According to PBE0-D3(BJ), gaseous WO3 has an electric dipole moment of 5.62 D, an E(HOMO) of -8.93 eV, a calculated HOMO-LUMO energy gap of 4.00 eV, a zero-point vibrational energy (ZPVE) of 23.9 kJ/mol, a standard entropy S° at 298 K of 289 J/(mol K) and a harmonic wavenumber of the most intense infrared absorption of 972 cm-1. According to PBE0-D3(BJ), gaseous Mo(NtBu)2H2 has an electric dipole moment of 2.25 D, an E(HOMO) of -7.16 eV, a calculated HOMO-LUMO energy gap of 5.13 eV, a zero-point vibrational energy (ZPVE) of 702.0 kJ/mol, a standard entropy S° at 298 K of 506 J/(mol K) and a harmonic wavenumber of the most intense infrared absorption of 1273 cm-1. At the ωB97M-V without VV10//ωB97X-D3(BJ) level, gaseous GeClI (name: chloroiodogermylene) shows a μ of 1.93 D. According to PBE0-D3(BJ), gaseous Ta(NEt)(OMe)3 has an electric dipole moment of 1.09 D, an E(HOMO) of -6.84 eV, a calculated HOMO-LUMO energy gap of 6.53 eV, a zero-point vibrational energy (ZPVE) of 514.8 kJ/mol, a standard entropy S° at 298 K of 539 J/(mol K) and a harmonic wavenumber of the most intense infrared absorption of 1168 cm-1. At the scalar-relativistic r2SCAN level, an isolated system of one neutral sulfur atom and one neutral molybdenum atom (sign convention: + for a positive Mo end, state: lowest found) shows a dipole moment μ at an interatomic distance of 0.5 Å of -2.69 D, a dipole moment μ at an interatomic distance of 0.6 Å of -0.48 D, a dipole moment μ at an interatomic distance of 0.7 Å of 2.71 D, a dipole moment μ at an interatomic distance of 0.8 Å of 2.75 D, a dipole moment μ at an interatomic distance of 0.9 Å of 1.39 D and a dipole moment μ at an interatomic distance of 1 Å of 1.12 D. At the ωB97M-V without VV10//ωB97X-D3(BJ) level, gaseous IrFCl3 (name: trichlorofluoroiridium) shows a μ of 1.27 D. According to scalar-relativistic r2SCAN, an isolated pair of neutral Xe and Pb atoms (lowest electronic state found, positive if the Pb end is positive) has a dipole moment μ at an interatomic distance of 0.9 Å of 1.31 D, a dipole moment μ at an interatomic distance of 1 Å of -1.19 D, a dipole moment μ at an interatomic distance of 1.1 Å of -2.29 D, a dipole moment μ at an interatomic distance of 1.2 Å of -2.88 D, a dipole moment μ at an interatomic distance of 1.3 Å of -3.26 D and a dipole moment μ at an interatomic distance of 1.4 Å of -3.54 D. According to PBE0-D3(BJ), gaseous InCp has an electric dipole moment of 0.94 D, an E(HOMO) of -6.61 eV, a calculated HOMO-LUMO energy gap of 5.97 eV, a zero-point vibrational energy (ZPVE) of 217.6 kJ/mol, a standard entropy S° at 298 K of 312 J/(mol K) and a harmonic wavenumber of the most intense infrared absorption of 795 cm-1. At the scalar-relativistic r2SCAN level, an isolated system of one neutral technetium atom and one neutral gold atom (sign convention: + for a positive Au end, state: lowest found) shows a dipole moment μ at an interatomic distance of 1.5 Å of -0.78 D, a dipole moment μ at an interatomic distance of 1.6 Å of -0.33 D, a dipole moment μ at an interatomic distance of 1.8 Å of -0.40 D, a dipole moment μ at an interatomic distance of 2 Å of -0.68 D and a dipole moment μ at an interatomic distance of 2.2 Å of -1.17 D. At the ωB97M-V without VV10//ωB97X-D3(BJ) level, gaseous V(OMe)2 (name: dimethoxovanadium) shows a μ of 0.02 D. According to ωB97M-V without VV10//ωB97X-D3(BJ), gaseous SbCl3(PH3) (name: trichloro(phosphine)antimony) has a μ of 4.00 D. According to ωB97M-V without VV10//ωB97X-D3(BJ), gaseous Et2S2 (name: diethyl disulfide) has a μ of 2.02 D.